First-principles data

Within transition-state theory on r²SCAN+rVV10, the reaction [CH3O3S]* + HfCp(NMe2)3 → NMe2* + [CH3O3S]Hf(C5H5)(NMe2)2* (HfCp(NMe2)3 = (cyclopentadienyl)tris(dimethylamido)hafnium) at a full inhibitor layer of methanesulfonic acid (bound by MeSO3H → CH3SO3* + ½ H2; 5.7 per nm²), less one molecule per cell, on clean ruthenium (0001) surface (A = 1.57 nm², P = 10 Pa) (remark: not checked against measurements; from a constrained structure, not a true saddle; the final products' energy is unknown; with estimated vibrations) is found to have a log10 of the net rate per site in s⁻¹, ignoring competing reactions (150 °C) of -33.9, a log10 of the net rate per site in s⁻¹, ignoring competing reactions (250 °C) of -28.7 and a log10 of the net rate per site in s⁻¹, ignoring competing reactions (350 °C) of -25.2.
The reaction [C6H4N3]* + Ru(tmm)(CO)3 → [C6H4N3]Ru(tmm)(CO)2* + CO (Ru(tmm)(CO)3 = tricarbonyl(trimethylenemethane)ruthenium) at a full inhibitor layer of benzotriazole (bound by benzotriazole + OH* → C6H4N3* + H2O; 2.1 per nm²) on amorphous SiO2 with 4.1 OH per nm² (1.45 nm² cell, gas at 10 Pa) was studied in transition-state theory on r²SCAN+rVV10 (remark: not checked against measurements; from a constrained structure, not a true saddle; one patch of a glass that a learned potential made; the separated products may be too high; the slab has a lower form; the true top may be higher; with estimated vibrations), where its log10 of the net rate per site in s⁻¹, ignoring competing reactions (150 °C) equals -6.0, its log10 of the net rate per site in s⁻¹, ignoring competing reactions (250 °C) equals -5.2 and its log10 of the net rate per site in s⁻¹, ignoring competing reactions (350 °C) equals -4.6.
The reaction [C2H3O2]* + Hf(NEtMe)4 → NEtMe* + [C2H3O2]Hf(NEtMe)3* (Hf(NEtMe)4 = tetrakis(ethylmethylamido)hafnium) at a full inhibitor layer of acetic acid (bound by AcOH + OH* → C2H3O2* + H2O; 6.7 per nm²), less one molecule per cell, on amorphous HfO2 with 6.7 OH per nm² (1.19 nm² cell, gas at 10 Pa) was studied in transition-state theory on optB88-vdW//r²SCAN+rVV10 (remark: not checked against measurements; an unconfirmed saddle; crowded by its periodic images; one patch of a glass that a learned potential made; the product can fall back, so it assumes a further step that takes 1 s; with estimated vibrations), where its log10 of the net rate per site in s⁻¹, ignoring competing reactions (150 °C) equals -24.2, its log10 of the net rate per site in s⁻¹, ignoring competing reactions (250 °C) equals -23.5 and its log10 of the net rate per site in s⁻¹, ignoring competing reactions (350 °C) equals -23.0.
Within transition-state theory on optB88-vdW//r²SCAN+rVV10, the reaction RuO4 → RuO4* (in which the surface's Si-N bond parts) at a full inhibitor layer of butylamine (bound by BuNH2 → C4H11N*; 1.7 per nm²), less one molecule per cell, on amorphous Si₃N₄ surface with 4.3 NH₂ nm⁻² and 4.3 NH nm⁻² (A = 1.16 nm², P = 10 Pa) (remark: not checked against measurements; a lower path may exist; from a constrained structure, not a true saddle; its edge-sharing tetrahedra may be unusually reactive; one patch of a glass that a learned potential made; other bonds change too; the adsorbed precursor is ionized, so this holds only at about one per cell; the slab has a lower form; with estimated vibrations) is found to have a log10 of the net rate per site in s⁻¹, ignoring competing reactions (150 °C) of -19.4, a log10 of the net rate per site in s⁻¹, ignoring competing reactions (250 °C) of -15.3 and a log10 of the net rate per site in s⁻¹, ignoring competing reactions (350 °C) of -12.7.
Within transition-state theory on HSE06-D3(BJ)//r²SCAN+rVV10, the reaction O-H* + Mo(MeCp)(CO)2(NO) → O-Mo(CO)2(NO)* + MeCpH (Mo(MeCp)(CO)2(NO) = dicarbonyl(methylcyclopentadienyl)(nitrosyl)molybdenum) at a full inhibitor layer of bis(dimethylamino)dimethylsilane (bound by SiMe2(NMe2)2 + H* → SiC4H12N* + C2H7N; 1.8 per nm²), less one molecule per cell, on amorphous Al2O3 with 7.2 OH per nm² (1.11 nm² cell, gas at 10 Pa) (remark: not checked against measurements; one patch of a glass that a learned potential made; the slab has a lower form; with estimated vibrations) is found to have a log10 of the net rate per site in s⁻¹, ignoring competing reactions (150 °C) of -7.9, a log10 of the net rate per site in s⁻¹, ignoring competing reactions (250 °C) of -6.9 and a log10 of the net rate per site in s⁻¹, ignoring competing reactions (350 °C) of -6.2.
The reaction Ru(tmm)(CO)3 → Ru(tmm)(CO)2* + CO* (Ru(tmm)(CO)3 = tricarbonyl(trimethylenemethane)ruthenium) at a full inhibitor layer of benzenethiol (bound by PhSH → C6H5S* + ½ H2; 2.8 per nm²), less one molecule per cell, on clean TiN(100) (A = 1.78 nm², P = 10 Pa) was studied in transition-state theory on r²SCAN+rVV10 (remark: not checked against measurements; a spectator ligand has slipped on or left its metal; an unconfirmed saddle; its electronic state is in doubt; the product can fall back, so it assumes a further step that takes 1 s; with estimated vibrations), where its log10 of the net rate per site in s⁻¹, ignoring competing reactions (150 °C) equals -8.2, its log10 of the net rate per site in s⁻¹, ignoring competing reactions (250 °C) equals -7.1 and its log10 of the net rate per site in s⁻¹, ignoring competing reactions (350 °C) equals -6.8.
The reaction [C4H9N]H* + HfCl4 → [C4H9N]HfCl3* + HCl at a full inhibitor layer of butylamine (bound by BuNH2 → C4H10N* + ½ H2; 6.1 per nm²) on bare W(110) (1.48 nm² cell, gas at 10 Pa) was studied in transition-state theory on rev-vdW-DF2//r²SCAN+rVV10 (remark: not checked against measurements; from a constrained structure, not a true saddle; the final products' energy is unknown; with estimated vibrations), where its log10 of the net rate per site in s⁻¹, ignoring competing reactions (150 °C) equals -52.2, its log10 of the net rate per site in s⁻¹, ignoring competing reactions (250 °C) equals -42.4 and its log10 of the net rate per site in s⁻¹, ignoring competing reactions (350 °C) equals -35.7.
Within transition-state theory on ωB97M-V//r²SCAN+rVV10, the reaction MoF6 → MoF5* + F* (with one of the surface's O pulled off it and onto the Mo in the product's settled form) on a-Ta₂O₅ with an OH site density of 4.7 sites/nm² (A = 1.27 nm², P = 10 Pa) (remark: r2SCAN+rVV10 missed its lab check on sticking probabilities; includes a surface proton's move; one patch of a glass that a learned potential made; the product can fall back, so it assumes a further step that takes 1 s; the slab has a lower form; with estimated vibrations) is found to have a log10 of the net rate per site in s⁻¹, ignoring competing reactions (150 °C) of 4.2, a log10 of the net rate per site in s⁻¹, ignoring competing reactions (250 °C) of 4.2, a log10 of the net rate per site in s⁻¹, ignoring competing reactions (350 °C) of 2.3 and a log10 of the net rate per site in s⁻¹, ignoring competing reactions (450 °C) of 0.1.
The reaction [C4H9O3P]H* + MoCl5 → [C4H9O3P]MoCl4* + HCl at a full inhibitor layer of butylphosphonic acid (bound by BuPO3H2 + OH* → PC4H10O3* + H2O; 3.4 per nm²) on amorphous TiO2 with 4.1 OH per nm² (1.46 nm² cell, gas at 10 Pa) was studied in transition-state theory on HSE06-D3(BJ)//r²SCAN+rVV10 (remark: not checked against measurements; from a constrained structure, not a true saddle; one patch of a glass that a learned potential made; the products lie above the transition state; with estimated vibrations), where its log10 of the net rate per site in s⁻¹, ignoring competing reactions (250 °C) equals -0.2, its log10 of the net rate per site in s⁻¹, ignoring competing reactions (400 °C) equals 0.0 and its log10 of the net rate per site in s⁻¹, ignoring competing reactions (550 °C) equals -0.1.
The reaction Mo(PhEt)2 → Mo(PhEt)* + PhEt* (Mo(PhEt)2 = bis(ethylbenzene)molybdenum) at a full inhibitor layer of ethanol (bound by EtOH → C2H5O* + ½ H2; 5.9 per nm²) on bare Mo(110) (1.54 nm² cell, gas at 10 Pa) was studied in transition-state theory on optB88-vdW//r²SCAN+rVV10 (remark: not checked against measurements; a by-product's leaving isn't counted; from a constrained structure, not a true saddle; the inhibitors move aside, over an unknown barrier; the top may be a constrained point on the way into the layer; with estimated vibrations), where its log10 of the net rate per site in s⁻¹, ignoring competing reactions (150 °C) equals -46.2, its log10 of the net rate per site in s⁻¹, ignoring competing reactions (250 °C) equals -37.6 and its log10 of the net rate per site in s⁻¹, ignoring competing reactions (350 °C) equals -31.7.
Within transition-state theory on optB88-vdW//r²SCAN+rVV10, the reaction [C2H5O]* + HfCl4 → Cl* + [C2H5O]HfCl3 at a full inhibitor layer of ethanol (bound by EtOH → C2H5O* + ½ H2; 4.7 per nm²) on clean copper (111) surface (A = 1.48 nm², P = 10 Pa) (remark: not checked against measurements; a lower path may exist; from a constrained structure, not a true saddle; the top may be a constrained point on the way into the layer; with estimated vibrations) is found to have a log10 of the net rate per site in s⁻¹, ignoring competing reactions (150 °C) of 1.3, a log10 of the net rate per site in s⁻¹, ignoring competing reactions (250 °C) of 1.2 and a log10 of the net rate per site in s⁻¹, ignoring competing reactions (350 °C) of 1.2.
Within transition-state theory on rev-vdW-DF2//r²SCAN+rVV10, the reaction MoO2Cl2 → MoO2Cl* + Cl* at a full inhibitor layer of butanethiol (bound by BuSH + OH* → C4H9S* + H2O; 5.2 per nm²) on a-InGaZnO₄ with an OH site density of 6.9 sites/nm² (A = 1.16 nm², P = 10 Pa) (remark: not checked against measurements; an unconfirmed saddle; one patch of a glass that a learned potential made; the product can fall back, so it assumes a further step that takes 1 s; the slab has a lower form; with estimated vibrations) is found to have a log10 of the net rate per site in s⁻¹, ignoring competing reactions (250 °C) of -16.8, a log10 of the net rate per site in s⁻¹, ignoring competing reactions (400 °C) of -16.0 and a log10 of the net rate per site in s⁻¹, ignoring competing reactions (550 °C) of -15.4.